First-principles data

With PBE, we obtain for Zn_{Al}^0 in Zn2GaAl3O8 (R-3m, rhombohedral) (28-atom cell, from the pure elements) a defect formation enthalpy ΔHf of 5.80 eV. With MACE-MPA-0 (machine-learned potential), we obtain for Va_{P}^0 in Mg2PCl (P3m1, trigonal) (36-atom cell, from the pure elements) a defect formation enthalpy ΔHf of 3.32 eV.